At the PET-OMAD-S (machine-learned potential) level, the gallium tantalum oxide GaTaO4 (space group Cmmm, orthorhombic) shows a volume of 10.9 Å³ per atom.
According to LDA, the mercury tin gallium fluoride HgSnGaF6 (space group P3, trigonal) has a computed bandgap energy of 0.00 eV.
According to r2SCAN+D4, the lanthanum bismuth aluminum oxide LaBiAl2O6 (space group R3, rhombohedral) has a computed bandgap energy of 3.88 eV.
According to HSE, intermetallic IrGa (space group Pnma, orthorhombic) has a computed bandgap energy of 0.00 eV.
At the PET-OMat-S (machine-learned potential) level, intermetallic ScPd2Cu (space group I4/mmm, tetragonal) shows a formation energy of -0.69 eV/atom.
At the r²SCAN level, RbNaS (space group F-43m) (remark: without LO-TO splitting) shows a highest-frequency Γ mode without LO–TO splitting of 171 cm-1.
According to GGA-PBEsol, the strontium silver sulfide SrAg2S2 (space group P-3m1, trigonal) has a formation energy of -0.93 eV/atom.
According to LDA, Ba2AgAuAs2 (space group P-6m2) has a formation energy of -0.88 eV/atom.
At the MS1 level, the iridium silicide IrSi (space group P4/nmm, tetragonal) shows a DOS within ~0.2 eV of EF of 0.622 states/eV per atom and an average band velocity magnitude at EF of 4.916 10⁵ m/s.
At the WC level, K2BaMoWO8 (space group R3m, rhombohedral) (remark: doubtful) shows an effective mass of electrons of 4.29 m0.
At the HSE03 level, intermetallic Pd2Zn3 (space group P-3m1, trigonal) (remark: without LO-TO splitting) shows a highest-frequency Γ mode without LO–TO splitting of 212 cm-1.
At the r²SCAN level, ZnGeO3 (space group Amm2) (+3% uniaxial strain along [010]) shows an E(ε) − E(0) of 8.182 meV atom⁻¹ and a uniaxial stress σ (positive in tension) of 6.229 GPa.
According to BEEF-vdW, the zinc indium gallium oxide Zn4InGaO7 (space group P63/mmc, hexagonal) ((0001)-plane biaxial strain: -2.4%) has a computed bandgap energy of 1.04 eV. In experiments on Zn4InGaO7 (amorphous), the optical gap is 2.85 eV (298 K, nominal target composition, film Zn content differs, Tauc plot).
At the HSE level, Gd6As2PSb3 (space group C2/m, monoclinic) shows a DOS within ~0.4 eV of EF of 0.104 states/eV per atom, a degree of spin polarisation around EF of 28.23 % and a maximum local spin moment of 7.065 μ_B.
At the HSE level, Al2S3 (space group C2/m) shows a volume of 17.9 Å³ per atom.
At the AM05 level, the silver tin fluoride Ag2SnF6 (space group P-31m, trigonal) (remark: doubtful) shows a directionally averaged hole effective mass (harmonic mean) of 2.650 m0.